Calculated properties

Crystal & Symmetry & Case & Method & Mean atomic volume [Å³/atom] \\
\hline
Fe2AsBr & P-6m2 & at 10 GPa & GGA-PBEsol & 14.4 \\
Fe4CuNi2 & R-3m & - & PET-OMat-S (machine-learned potential) & 11.6 \\
rhombohedral LaCeH$_{6}$ & R-3m, no. 166 & -1.2% biaxial strain in the (11-20) plane & PET-OMat-S (machine-learned potential) & 10.3 \\
orthorhombic BaSrSnTiO$_{6}$ & Pmm2, no. 25 & - & LDA & 12.7 \\